{"compound": "Ti2K6O7(011) surface", "space_group": "P21/c", "method": "r2SCAN", "surface energy σ [J m⁻²]": 0.43}
{"compound": "CoZrSi(101) surface", "space_group": "Pnma", "method": "r2SCAN", "surface energy σ [J m⁻²]": 1.95}
{"compound": "RuLaSi3(100) surface", "space_group": "I4mm", "method": "r2SCAN", "surface energy σ [J m⁻²]": 1.35}
{"compound": "MoIr5", "space_group": "Cmmm", "system": "(131) surface", "method": "r2SCAN", "surface energy σ [J m⁻²]": 2.61}
{"compound": "Ag3Y7(11-22) surface", "space_group": "P63mc", "method": "r2SCAN", "surface energy σ [J m⁻²]": 1.08}
{"compound": "L10 GaTi(101) surface", "method": "LDA", "surface energy σ [J m⁻²]": 1.89}
{"compound": "La3AgGeS7", "space_group": "P63", "system": "(10-10) surface", "method": "r2SCAN", "surface energy σ [J m⁻²]": 0.63}
{"compound": "Sn2CdMgAs4(121) surface", "space_group": "I-4", "method": "r2SCAN", "surface energy σ [J m⁻²]": 0.65}
{"compound": "Al2Ir(100) surface", "space_group": "Pnma", "method": "r2SCAN", "surface energy σ [J m⁻²]": 1.88}
{"compound": "NbMg2N3(131) surface", "space_group": "C2/c", "method": "r2SCAN", "surface energy σ [J m⁻²]": 1.09}
{"compound": "RhAu4", "space_group": "I4/m", "system": "(121) surface", "method": "r²SCAN+rVV10", "surface energy σ [J m⁻²]": 1.44}
{"compound": "cubic perovskite ZrBaO3(210) surface", "method": "r²SCAN+rVV10", "surface energy σ [J m⁻²]": 1.65}